| Compound | Symmetry | Theory | Remark | Formation enthalpy [eV per atom] |
|---|---|---|---|---|
| ZrTi₂MoGe₂ | P4mm | rSCAN | doubtful: it includes the strain energy of another functional's geometry | -0.53 |
| HfVSn | I4/mmm | r2SCAN meta-GGA | - | -0.23 |
| AgIn3As2Se2 | P-4m2 | WC | - | -0.28 |
| Cs2KTl3I6 | Cm | SG4 | - | -1.09 |